Computed values

When dissociative electron attachment to gas-phase Mo(C2H4)(CO) producing Mo(CO)⁻ and C2H4 is calculated with B2GP-PLYP-D3(BJ)//ωB97X-D3(BJ) (remark: not checked against measurements; a ground state's spin is unsure), the thermochemical threshold energy at 0 K is 0.90 eV.
When the reaction RuF(NH2)(g) + e⁻ → RuF⁺(g) + NH2(g) + 2e⁻ is calculated with r²SCAN-D4//ωB97X-D3(BJ) (remark: not checked against measurements), the thermochemical threshold energy at 0 K is 11.63 eV.
When the gas-phase dissociative ionization e⁻ + SiFBrI2 → SiBrI2⁺ + F + 2 e⁻ is calculated with ωB97M-V//ωB97X-D3(BJ) (remark: not checked against measurements), the thermochemical threshold energy at 0 K is 13.57 eV.
We ran PBE0-D3(BJ)//ωB97X-D3(BJ) on the ReCl3⁺ + Cl + 2e⁻ channel in electron ionization of gaseous ReCl4 (remark: not checked against measurements) and found that its thermochemical threshold energy at 0 K is 11.47 eV.
When the gas-phase ion-pair dissociation e⁻ + AlH(NH3) → Al(NH3)⁺ + H⁻ + e⁻ is calculated with CCSD(T)//ωB97X-D3(BJ) (remark: not checked against measurements), the thermochemical threshold energy at 0 K is 7.32 eV.
When the gas-phase ion-pair dissociation e⁻ + GeCl(OH)2 → Ge(OH)2⁺ + Cl⁻ + e⁻ is calculated with CCSD(T)//ωB97X-D3(BJ) (remark: not checked against measurements), the thermochemical threshold energy at 0 K is 8.04 eV.
When the gas-phase dissociative electron attachment e⁻ + GaMeI2 → GaMeI⁻ + I is calculated with ωB97M-V//ωB97X-D3(BJ) (remark: not checked against measurements), the thermochemical threshold energy at 0 K is 0.86 eV.
We ran CCSD(T)//ωB97X-D3(BJ) on the gas-phase dissociative electron attachment e⁻ + SiH3(OH) → SiH3 + OH⁻ (remark: not checked against measurements) and found that its thermochemical threshold energy at 0 K is 3.46 eV.
When the gas-phase dissociative electron attachment e⁻ + CHFBr → CFBr + H⁻ is calculated with B2GP-PLYP-D3(BJ)//ωB97X-D3(BJ) (remark: not checked against measurements), the thermochemical threshold energy at 0 K is 2.79 eV.
When the gas-phase dissociative electron attachment e⁻ + SiHEt3 → SiHEt2⁻ + C2H5 is calculated with CCSD(T)//ωB97X-D3(BJ) (remark: not checked against measurements), the thermochemical threshold energy at 0 K is 2.63 eV.
When the gas-phase dissociative electron attachment e⁻ + TaPhF4 → TaPhF3⁻ + F is calculated with B2GP-PLYP-D3(BJ)//ωB97X-D3(BJ) (remark: not checked against measurements), the thermochemical threshold energy at 0 K is 4.81 eV.
When the dissociation of an isolated MoFCl2 molecule into MoCl2 and F⁻ upon capture of a free electron is calculated with ωB97M-V//ωB97X-D3(BJ) (remark: not checked against measurements), the thermochemical threshold energy at 0 K is 1.88 eV.